First-principles data

Mn1 Ni5 (space group #65), (010) face, 5.2 Å slab by r2SCAN (remark: doubtful) -> surface energy γ 2.54 J/m2
NbRh (space group Pmma), (100) surface, 6.8 Å film by PBEsol -> surface energy γ 2.51 J/m2